DFT results

We ran PBEsol on ordered Cs₁.₅Rb₀.₅O [R3̄m, rhombohedral] and found that its m_e* is 0.35 m0.
When the α-strontium(001) surface (d_slab = 15.0 Å) is calculated with PBE, the mean NN distance is 4.228 Å, the film thickness t from the outermost nuclear positions is 12.02 Å and the minimum distance between any two atoms is 4.221 Å.
We ran PBEsol on substitutional N on the O site (N_O) (site 1 of 2) in titanium(IV) oxide [Imma, orthorhombic] (biaxial ε_∥ = +3% on (100), 5% N) and found that its a-axis length is 3.697 Å, its b lattice parameter is 3.886 Å, its c lattice constant is 9.839 Å, its mean dopant-site bond length (CN = 3) is 2.000 Å and its atomic volume change ΔΩ/Ω_0 is 0.608 %.
We ran PBEsol on Zn₃Cd₃S₄Se₂ [P3m1, trigonal] and found that its a-axis length is 4.003 Å and its c lattice constant is 19.89 Å.